First-principles data

At the PBEsol level, a neutral Ag-site vacancy (V$_{Ag}$) in Ba$_{3}$MgAg$_{2}$ in P4/mmm, no. 123 (24-atom cell) shows an electronic DOS in a window of about ±0.4 eV centered on the Fermi energy of 0.910 states/eV per atom.
According to MS-B86bl, Co3Si in I4/mmm has an electronic DOS in a window of about ±0.4 eV centered on the Fermi energy of 1.024 states/eV per atom, a spin polarisation in the vicinity of the Fermi level of -48.17 % and a maximum spin magnetic moment on a single atom of 1.461 μ_B.